Calculated properties

Within MS-PBEl, TaRu3 in Pmm2 is found to have an E$_f$ of -0.11 eV atom⁻¹.
Within MACE-MPA-0 (machine-learned potential), iron palladium in Pmma is found to have an E$_f$ of -0.04 eV atom⁻¹.
Within r²SCAN+D4, phosphorus oxybromide in Pmn2$_1$ (remark: doubtful: it includes the strain energy of another functional's geometry) is found to have an E$_f$ of -1.00 eV atom⁻¹. Measurements on POBr3 (Pnma) find a formation enthalpy of -447.3 kJ/mol, or -0.92713 eV/atom (298 K).
Within DFT-LDA, BaIrAlO6 in P-31c (remark: doubtful: it includes the strain energy of another functional's geometry) is found to have an E$_f$ of -2.18 eV atom⁻¹.
Within DFT (r2SCAN), PdAsSe in P2$_1$3 is found to have an E$_f$ of -0.39 eV atom⁻¹.
Within PET-OMAD-S (machine-learned potential), Pd$_8$PtBa$_3$ in R-3m is found to have an E$_f$ of -0.46 eV atom⁻¹.
ordered In$_{0.2}$Ga$_{0.8}$P$_{0.4}$As$_{0.6}$ in Imm2 was studied in DFT (r2SCAN), where its E$_f$ equals -0.44 eV atom⁻¹.
ordered Ta$_{0.5}$Nb$_{0.5}$Zn$_3$ in P4/mmm was studied in SevenNet-l3i5 (machine-learned potential), where its E$_f$ equals -0.12 eV atom⁻¹.
Within DFT (PBEsol), Cu$_7$LuO$_{12}$ in Im-3 is found to have an E$_f$ of -0.91 eV atom⁻¹.
Within vdW-DF-C09, PtIrScCa in Amm2 is found to have an E$_f$ of -0.69 eV atom⁻¹.
Within r²SCAN+D3(BJ), Nb3TeI7 in P3m1 is found to have an E$_f$ of -0.90 eV atom⁻¹.
Within DFT (r2SCAN), PbZnCu$_2$S$_4$ in Ama2 is found to have an E$_f$ of -0.43 eV atom⁻¹.
Co$_3$Ru$_2$Si$_{10}$ in R-3m was studied in LAK (remark: doubtful: it includes the strain energy of another functional's geometry), where its E$_f$ equals -0.17 eV atom⁻¹.
Within DFT (r2SCAN), Fe5Pt3 in P4/mmm (remark: doubtful: it includes the strain energy of another functional's geometry) is found to have an E$_f$ of -0.22 eV atom⁻¹.
SnGe$_9$Si$_2$ in P-4m2 was studied in vdW-DF-cx (remark: doubtful: it includes the strain energy of another functional's geometry), where its E$_f$ equals 0.04 eV atom⁻¹.
Within DFT (PBEsol), Al$_2$B$_3$As$_3$Sb$_2$ in Imm2 is found to have an E$_f$ of 0.20 eV atom⁻¹.